| Formula | Symmetry | Functional | Formation energy [eV per atom] |
|---|---|---|---|
| MoSi2As4 | P63/mmc | r²SCAN+rVV10 | -0.16 |
| RuRe2O6 | P42/mnm | r2SCAN | -1.46 |